## Na5Gd4Si4O16F [I-4]
r2SCAN and HSE06 results
maximum longitudinal piezoelectric coefficient e33*: 0.16 C m⁻²
maximum longitudinal piezoelectric coefficient d33*: 1.8 pC/N
largest shear piezoelectric modulus d: 7.1 pC/N
hydrostatic charge coefficient dh (absolute value): 0.0 pC/N
maximum longitudinal piezoelectric voltage coefficient g33*: 17.3 mV m/N
largest electromechanical coupling k_t²: 0.1 %

## MgSnAsP [I2₁2₁2₁], at 600 K
r2SCAN+rVV10 results
third- to second-order force ratio F3/F2 in percent at classical thermal displacements: 26
4ph percentage of the scattering rate of heat-carrying modes: 17
wave-like tunneling share of κL in percent: 2

## BiPtScO₆ [P4₂nm]
r2SCAN results
ω_max: 723 cm⁻¹
first moment of the normalized phonon density of states: 363 cm⁻¹
Debye temperature from the mean lattice vibrational frequency: 697 K
widest gap in the phonon density of states: 91 cm⁻¹
zero-point vibrational energy: 67.6 meV per atom
specific heat at constant volume at 298 K: 0.312 J/g·K

## Sr₅Ag₂O₈ [I4/mmm], at 600 K
r2SCAN results
median mean free path Λ of thermal energy carriers: 6.6 nm
median group velocity of heat-carrying phonons: 2.9 km/s
median τph (heat carriers): 2.4 ps